First-principles data

protonolysis reaction SnCl2(g) + HCOOH(g) → Sn(HCOO)Cl(g) + HCl(g) / PBE0-D3(BJ)//ωB97X-D3(BJ) / reaction enthalpy at 298 K 6.0 kJ/mol
gas-phase reaction ScF3 + H2O → ScF2(OH) + HF / PBE0-D3(BJ) (remark: not checked against measurements) / reaction enthalpy at 298 K 51.0 kJ/mol / reaction entropy at 298 K and 1 bar 9 J/(mol K)
gas-phase reaction CH3C(CH2)NH2 → CH2C(CH2)NH2 + H / r2SCAN-D4//PBE0-D3(BJ) (remark: not checked against measurements) / reaction enthalpy at 298 K 351.7 kJ/mol
gas-phase reaction ZnBr2 + H2S → ZnBr(SH) + HBr / ωB97M(2)//PBE0-D3(BJ) (remark: not checked against measurements) / reaction enthalpy at 298 K 49.2 kJ/mol
gas-phase reaction Ir(MeCp)(cod) → Ir(MeCp) + cod, cod: 1,5-cyclooctadiene / PBE0-D3(BJ) (remark: not checked against measurements) / reaction enthalpy at 298 K 502.6 kJ/mol / reaction entropy at 298 K and 1 bar 230 J/(mol K)
protonolysis reaction HfF4(g) + HCOOH(g) → Hf(HCOO)F3(g) + HF(g) / CCSD(T)//ωB97X-D3(BJ) (remark: the same calculation in ωB97M-V missed its lab check on transition metals' reaction enthalpies) / reaction enthalpy at 298 K 0.8 kJ/mol
gas-phase reaction Mo(O)Et4 → Mo(O)HEt3 + C2H4 / PBE0-D3(BJ) (remark: not checked against measurements) / reaction enthalpy at 298 K 86.0 kJ/mol / reaction entropy at 298 K and 1 bar 154 J/(mol K)
gas-phase reaction Al(iPr-amd)(CH3)2 → Al(iPr-amd) + C2H6, iPr-amd: N,N'-diisopropylacetamidinate / r2SCAN+rVV10//PBE0-D3(BJ) (remark: not checked against measurements) / reaction enthalpy at 298 K 207.3 kJ/mol